Sn$_{2}$Pb$_{3}$SeTe$_{4}$ (Imm2, No. 44), (100) slab, 4.5 Å thick film by HSE06 → electron affinity χ 3.42 eV
B$_{3}$NPAs (Cm, No. 8), (010) slab, 8.9 Å thick film by PBEsol → electron affinity χ 4.42 eV
TlKCl$_{2}$ (Fm-3m, No. 225), (110) slab, 5.3 Å thick film by r2SCAN → electron affinity χ 1.42 eV
Zr$_{2}$HfS$_{3}$Se$_{3}$ (Cm, No. 8), 2D sheet, 2 monolayers by TASK (remark: doubtful) → electron affinity χ 4.76 eV
CsHSe (R3m), (11-20) surface, 16.8 Å film by WC → electron affinity χ 1.66 eV
SrAu2SiSe4 (I222), (100) surface, 13.1 Å film by r2SCAN+D4 → electron affinity χ 3.63 eV
TaNa$_{2}$RbSe$_{4}$ (I-42m, No. 121), (100) slab, 7.5 Å thick film by HSE06 → electron affinity χ 3.19 eV
CaK$_{2}$Br$_{4}$ (C2/m, No. 12), (100) slab, 18.3 Å thick film by r2SCAN+D3(BJ)-ATM → electron affinity χ 1.32 eV
SnPb$_{2}$S$_{3}$ (Immm, No. 71), (001) slab, 18.6 Å thick film by TASK → electron affinity χ 2.84 eV
CaOBr (C2/m, No. 12), 2D sheet, 2 monolayers by rVV10 → electron affinity χ 5.04 eV
AgYCaS$_{3}$ (P2$_{1}$/m, No. 11), (010) slab, 7.8 Å thick film by LDA → electron affinity χ 3.78 eV
Ag$_{2}$S$_{3}$ (Fdd2, No. 43), (010) slab, 12.3 Å thick film by PBEsol+D3 → electron affinity χ 3.98 eV